Within r2SCAN+rVV10//rev-vdW-DF2, fluorine-assisted abstraction H2O* + F* → HF* + OH* on Mo(110) precovered with 10.7 F per nm² (A = 1.12 nm²) (remark: not checked against measurements; the layer rearranges into a higher form than its reference, and a lower one may exist; an adsorbed state may be short-lived; the layer has a lower arrangement that the search missed) is found to have an energy of reaction with all species adsorbed separately of 0.20 eV.
the decomposition of adsorbed hexafluoroacetylacetonate to adsorbed CF3C(O)CC(CF3)O and adsorbed H on Ru(0001) (hfac: hexafluoroacetylacetonate) was studied in rev-vdW-DF2 (remark: not checked against measurements), where its energy of reaction with all species adsorbed separately equals 0.02 eV.